First-principles data

Calculations on YInN<sub>2</sub>(110) [P4/mmm] (film thickness 4.8 Å) with PBE yield a mean distance to the nearest neighbour of 2.295 Å, a distance between the film's outermost nuclei of 2.452 Å and a shortest distance between two atoms of 2.285 Å.

With rev-vdW-DF2, we obtain for a two-dimensional structure of ordered GeS<sub>0.5</sub>Se<sub>0.5</sub> [Pm] (layer count 2) a mean distance to the nearest neighbour of 2.479 Å, a height between the outermost atoms of 8.133 Å and a mean spacing of the layers of 5.431 Å.

Calculations on a sheet of SnCuO2 [P4mm] (2 layers) with PBE+D3(BJ) yield a mean distance to the nearest neighbour of 2.020 Å, a height between the outermost atoms of 5.917 Å and a mean spacing of the layers of 4.372 Å.

With LDA, we obtain for ordered W<sub>0.5</sub>Mo<sub>0.5</sub>N(100) [Pnnm] (film thickness 4.9 Å) a mean distance to the nearest neighbour of 2.065 Å, a distance between the film's outermost nuclei of 3.635 Å and a shortest distance between two atoms of 2.055 Å.

Calculations on wurtzite AlN(10-10) (film thickness 13.5 Å) with r2SCAN yield a mean distance to the nearest neighbour of 1.845 Å, a distance between the film's outermost nuclei of 11.55 Å and a shortest distance between two atoms of 1.761 Å.

With PBEsol, we obtain for the (11-20) surface of BAlNP [R3m] (7.9 Å film) a mean distance to the nearest neighbour of 1.708 Å, a distance between the film's outermost nuclei of 6.819 Å and a shortest distance between two atoms of 1.423 Å.

Calculations on AlSc<sub>2</sub>N<sub>3</sub>(001) [I4/mmm] (film thickness 13.1 Å) with r2SCAN yield a mean distance to the nearest neighbour of 2.059 Å, a distance between the film's outermost nuclei of 10.64 Å and a shortest distance between two atoms of 2.017 Å.

Calculations on Na<sub>2</sub>LiF<sub>3</sub>(10-10) [P-3m1] (film thickness 11.0 Å) with PBE yield a mean distance to the nearest neighbour of 2.050 Å, a distance between the film's outermost nuclei of 10.02 Å and a shortest distance between two atoms of 1.814 Å.

Calculations on a two-dimensional structure of In<sub>2</sub>GaAl<sub>3</sub>Te<sub>6</sub> with PBE yield a mean distance to the nearest neighbour of 2.662 Å, a height between the outermost atoms of 5.252 Å, a lattice constant a of 7.278 Å, a mean distance from Ga to its 4 nearest neighbours of 2.649 Å and a mean distance from In to its 4 nearest neighbours of 2.808 Å.

With PBEsol, we obtain for TaRuNiAl(110) [P4mm] (film thickness 4.2 Å) a mean distance to the nearest neighbour of 2.477 Å, a distance between the film's outermost nuclei of 2.339 Å and a shortest distance between two atoms of 2.451 Å.

Calculations on rhombohedral NiS(11-20) (film thickness 9.4 Å) with PBEsol yield a mean distance to the nearest neighbour of 2.184 Å, a distance between the film's outermost nuclei of 8.051 Å and a shortest distance between two atoms of 2.164 Å.

Calculations on CdSnSbBi(11-20) [R3m] (film thickness 7.0 Å) with PBEsol yield a mean distance to the nearest neighbour of 2.816 Å, a distance between the film's outermost nuclei of 5.341 Å and a shortest distance between two atoms of 2.764 Å.

With PBE, we obtain for a (0001)-oriented slab of Cu (t ≈ 13 Å, outermost Cu atoms replaced with Rh) a mean distance to the nearest neighbour of 2.571 Å, a height between the outermost atoms of 10.67 Å and a distance from a replaced site to the nearest atom of the rest of the film of 2.645 Å.

Calculations on the (11-20) surface of Li2Si [R-3m] (4.3 Å film) with PBEsol yield a mean distance to the nearest neighbour of 2.451 Å, a distance between the film's outermost nuclei of 2.389 Å and a shortest distance between two atoms of 2.266 Å.

Calculations on the (11-20) surface of TiAl [P-6m2] (4.3 Å film) with PBEsol yield a mean distance to the nearest neighbour of 2.701 Å, a distance between the film's outermost nuclei of 2.744 Å and a shortest distance between two atoms of 2.608 Å.

With PBE, we obtain for InSn<sub>2</sub>(001) [P2<sub>1</sub>] (film thickness 9.0 Å) a mean distance to the nearest neighbour of 2.974 Å, a distance between the film's outermost nuclei of 7.651 Å and a shortest distance between two atoms of 2.950 Å.

Calculations on a two-dimensional structure of InBr<sub>3</sub> with PBEsol yield a mean distance to the nearest neighbour of 2.685 Å, a height between the outermost atoms of 3.108 Å, a lattice constant a of 6.749 Å and a mean distance from In to its 6 nearest neighbours of 2.685 Å.

With r2SCAN, we obtain for ThB<sub>6</sub>(311) [Pm-3m] (film thickness 4.9 Å) a mean distance to the nearest neighbour of 1.812 Å, a distance between the film's outermost nuclei of 4.775 Å and a shortest distance between two atoms of 1.612 Å.

Calculations on the (001) surface of RuCo4 [C2/m] (10.5 Å film) with PBEsol yield a mean distance to the nearest neighbour of 2.417 Å, a distance between the film's outermost nuclei of 9.327 Å and a shortest distance between two atoms of 2.403 Å.

Calculations on AgInBi(010) [Imm2] (film thickness 4.2 Å) with PBEsol yield a mean distance to the nearest neighbour of 2.938 Å, a distance between the film's outermost nuclei of 3.516 Å and a shortest distance between two atoms of 2.927 Å.

With PBEsol, we obtain for Cu<sub>2</sub>GaBS<sub>4</sub>(100) [I-4] (film thickness 7.6 Å) a mean distance to the nearest neighbour of 2.014 Å, a distance between the film's outermost nuclei of 7.703 Å and a shortest distance between two atoms of 1.800 Å.

Calculations on β-Ga<sub>2</sub>Se<sub>3</sub>(010) [Cc] (film thickness 11.7 Å) with PBEsol yield a mean distance to the nearest neighbour of 2.379 Å, a distance between the film's outermost nuclei of 10.12 Å and a shortest distance between two atoms of 2.324 Å.

Calculations on alpha-TeO<sub>2</sub>(101) (film thickness 8.1 Å) with PBEsol yield a mean distance to the nearest neighbour of 1.913 Å, a distance between the film's outermost nuclei of 6.871 Å and a shortest distance between two atoms of 1.874 Å.

With PBEsol, we obtain for TiNiGe(010) [Pnma] (film thickness 5.6 Å) a mean distance to the nearest neighbour of 2.393 Å, a distance between the film's outermost nuclei of 4.240 Å and a shortest distance between two atoms of 2.311 Å.

With PBEsol, we obtain for TaAs(110) [I4<sub>1</sub>md] (film thickness 6.1 Å) a mean distance to the nearest neighbour of 2.563 Å, a distance between the film's outermost nuclei of 5.122 Å and a shortest distance between two atoms of 2.466 Å.

Calculations on ordered AlAs<sub>0.2</sub>Sb<sub>0.8</sub>(11-20) [R3m] (film thickness 4.3 Å) with PBEsol yield a mean distance to the nearest neighbour of 2.560 Å, a distance between the film's outermost nuclei of 2.847 Å and a shortest distance between two atoms of 2.406 Å.

Calculations on Mg<sub>2</sub>PBr(11-20) [R3m] (film thickness 16.9 Å) with PBE yield a mean distance to the nearest neighbour of 2.487 Å, a distance between the film's outermost nuclei of 15.61 Å and a shortest distance between two atoms of 2.373 Å.

Calculations on ZnZr<sub>2</sub>(101) [I4/mmm] (film thickness 12.6 Å) with PBE yield a mean distance to the nearest neighbour of 2.921 Å, a distance between the film's outermost nuclei of 11.14 Å and a shortest distance between two atoms of 2.884 Å.

With PBEsol, we obtain for the (10-10) surface of 4H-Ag [P63/mmc] (7.4 Å film) a mean distance to the nearest neighbour of 2.830 Å, a distance between the film's outermost nuclei of 6.316 Å and a shortest distance between two atoms of 2.798 Å.

With PBE+D3(BJ), we obtain for a sheet of ZrPtSe4 [P2/m] (3 layers) (remark: doubtful: the cells may differ in a second way, such as a distortion that only some of them made, so their differences needn't come from the stated change) a mean distance to the nearest neighbour of 2.566 Å, a height between the outermost atoms of 15.06 Å and a mean spacing of the layers of 5.833 Å.

With LDA, we obtain for ordered In<sub>0.2</sub>Ga<sub>0.4</sub>Al<sub>0.4</sub>As(11-20) [R3m] (film thickness 6.1 Å) a mean distance to the nearest neighbour of 2.445 Å, a distance between the film's outermost nuclei of 4.835 Å and a shortest distance between two atoms of 2.408 Å.

Calculations on L11 PtCu(10-10) (film thickness 6.3 Å) with PBE yield a mean distance to the nearest neighbour of 2.594 Å, a distance between the film's outermost nuclei of 5.302 Å and a shortest distance between two atoms of 2.547 Å.